{"formula": "Ga7InSb8", "sg": "F-43m, #216", "xc": "DFT (PBEsol)", "energy of mixing from InSb and GaSb in the F-43m structure [meV/atom]": 8.894, "Poisson's ratio (Hill average)": 0.270, "Vickers hardness (empirical estimate) [GPa]": 4.072, "longitudinal speed of sound in a polycrystal [km/s]": 3.914, "transverse speed of sound in a polycrystal [km/s]": 2.199, "elastic Debye temperature [K]": 236.2}